Computed values

1. MnTcO3 in Pnma: r2SCAN+U+rVV10 magnetic moment 0.00 μ_B/atom
2. Fe5Sb4 in P63/mmc: PBE magnetic moment 0.34 μ_B/atom